Calculated properties

rock-salt SnTe [Fm-3m], neutral Te-on-Sn antisite, 32-atom cell by r²SCAN → mean outward shift of the defect site's first shell of neighbours 0.080 Å, largest shift of a host atom 0.080 Å
rhombohedral Al4C3(11-20), t_film = 5.0 Å by GGA-PBEsol → surface energy 2.1 J/m²
Hf2ZrC3 [C2/m] by LAK (remark: doubtful: it includes the strain energy of another functional's geometry) → formation energy -1.0 eV per atom
STe2Zn3(11-20) [#156], t_film = 8.3 Å by MACE-MPA-0 (machine-learned potential) → surface energy 0.2 J/m²
NbS4W, atomically thin sheet by r²SCAN → work function 6.0 eV
Ge2NbTi [#65] by GGA-PBE → lattice constant a 3.646 Å, lattice constant b 4.756 Å, lattice constant c 7.662 Å, density 7.149 g/cm³, mean distance to the nearest neighbour 2.627 Å, shortest distance between two atoms 2.610 Å
CdS, thin film exposing the (110) face, thickness ≈ 15 Å by GGA-PBE → electron affinity 4.6 eV
ordered Al0.75Ga0.25P0.25As0.75 [#6] by PET-OMat-S (machine-learned potential) → formation energy -0.5 eV per atom
BP, atomically thin sheet by GGA-PBEsol → ionization energy 5.2 eV
InScSe3 [#194] by GGA-PBE → calculated band gap 0.2 eV
zinc-blende ZnS [F-43m], (110) surface, 7.7 Å film by GGA-PBE → mean distance to the nearest neighbour 2.297 Å, distance between the film's outermost nuclei 6.071 Å, shortest distance between two atoms 2.280 Å
bcc Ta(110), t_film = 13.9 Å by rSCAN (remark: doubtful: it includes the strain energy of another functional's geometry) → surface energy 2.5 J/m²; vs measured: Ta (bcc, Im-3m): mean surface energy = 2.8 J/m²
ordered Li2Ge0.5Si0.5S3(010) [#8], t_film = 5.9 Å by HSEsol → calculated smallest direct gap 3.571 eV
ordered PbS0.25Se0.75 [#25] by DFT-LDA → calculated widest gap near the Fermi level 0.240 eV, calculated gap between filled and empty levels 0.240 eV
AsS2SeTl3 [#8] by GGA-PBE → hole mass (harmonic mean over directions) 0.695 m_e
In2GaAl2As5 [Cm], (010) surface, 4.1 Å film by HSE06@PBE → electron affinity 3.4 eV
ordered Hf0.5Zr0.5SiO4 [#119], substitutional Al on the Si site (site 1 of 2), 1 in every 6 substituted by r²SCAN → calculated widest gap near the Fermi level 5.001 eV, calculated gap between filled and empty levels 0.000 eV
MgPbO2 [P4/nmm], (100) surface, 6.0 Å film by GGA-PBEsol → calculated smallest direct gap 1.583 eV
ordered W0.5Mo0.5TeS, atomically thin sheet by LDA (VWN) → calculated band gap 1.2 eV
Bi2LaLuPt2 [#160], neutral vacant Pt site (next to 4 Bi, 1 La and 3 Lu), supercell of 24 atoms by GGA-PBE → mean outward shift of the defect site's first shell of neighbours -0.047 Å, largest shift of a host atom 0.130 Å
In3GaSb4 [Pm] by r²SCAN (remark: doubtful: it includes the strain energy of another functional's geometry) → formation energy -0.2 eV per atom
ordered Cd0.5Mg0.375Zn0.125Te [#119] by RPBE → volume 36 Å³ per atom
Ge by GFN1-xTB (tight binding) → Poisson's ratio (Hill average) 0.291, longitudinal speed of sound in a polycrystal 4.810 km/s, transverse speed of sound in a polycrystal 2.611 km/s, elastic Debye temperature 299.1 K; vs measured: Poisson's ratio = 0.27 (298 K), longitudinal speed of sound = 5400 m/s (low frequency), transverse speed of sound = 3.2 km/s (cubic), Debye temperature = 360 K (3-layer polytype, calorimetric, fitted where Cm = half of 3R)
GaAlO3 [P1], neutral Ga-on-Al antisite (6-fold site), 30-atom cell by GGA-PBE → mean outward shift of the defect site's first shell of neighbours 0.064 Å, largest shift of a host atom 0.086 Å